Within harmonic transition-state theory on rev-vdW-DF2, the reaction SiH3CH3* → CH3* + SiH3* on Si-terminated IrSi(011) (axes b < a < c) precovered with 7.6 Si per nm² (slab cell with a surface area of 1.57 nm²) (remark: this method missed its lab check on clean surfaces' barriers; the surface itself rearranges) is found to have a log₁₀ of the forward rate constant k_f (s⁻¹) at 200 °C of -5.1, a log₁₀ of the forward rate constant k_f (s⁻¹) at 300 °C of -2.3, a log₁₀ of the forward rate constant k_f (s⁻¹) at 400 °C of -0.4, a 300 °C reverse rate constant per site at unit coverages, log10(k/s⁻¹) of -8.6 and a log10 of the reaction probability per incident gas molecule at 300 °C of -14.0.
Within harmonic transition-state theory on rev-vdW-DF2, the surface reaction MoO2I2_ads → MoOI2_ads + O_ads on Mo(110) with 14.3 × 10¹⁴ cm⁻² of preadsorbed Zn (slab cell with a surface area of 1.12 nm²) (remark: this method missed its lab check on clean surfaces' barriers; an adsorbed state may be short-lived; it may split as it lands; DFT didn't follow the whole path; may be too fast, as any rise to the separated fragments isn't counted) is found to have a log₁₀ of the forward rate constant k_f (s⁻¹) at 200 °C of -0.7, a log₁₀ of the forward rate constant k_f (s⁻¹) at 300 °C of 1.6 and a log₁₀ of the forward rate constant k_f (s⁻¹) at 400 °C of 3.2.
the reaction Al(CH3)(Cp)* → Al(CH3)* + (Cp)* on Al/Cu-terminated θ-CuAl2(101) was studied in harmonic transition-state theory on RPBE//rev-vdW-DF2, where its log₁₀ of the forward rate constant k_f (s⁻¹) at 200 °C equals 10.8, its log₁₀ of the forward rate constant k_f (s⁻¹) at 300 °C equals 11.1, its log₁₀ of the forward rate constant k_f (s⁻¹) at 400 °C equals 11.3 and its 300 °C reverse rate constant per site at unit coverages, log10(k/s⁻¹) equals 9.7.
Within harmonic transition-state theory on optB88-vdW//rev-vdW-DF2, the reaction Ni(Me-amd)2* + O* → Ni(Me-amd)* + CH3NC(CH3)(O)NCH3* on Ni(111) (Me-amd: N,N'-dimethylacetamidinate) (remark: the same calculation in rev-vdW-DF2 missed its lab check on barriers; only an estimate, as no saddle converged) is found to have a 200 °C forward rate constant per site at unit coverages, log10(k/s⁻¹) of -14.7, a 300 °C forward rate constant per site at unit coverages, log10(k/s⁻¹) of -9.8, a 400 °C forward rate constant per site at unit coverages, log10(k/s⁻¹) of -6.3 and a 300 °C reverse rate constant per site at unit coverages, log10(k/s⁻¹) of 1.5.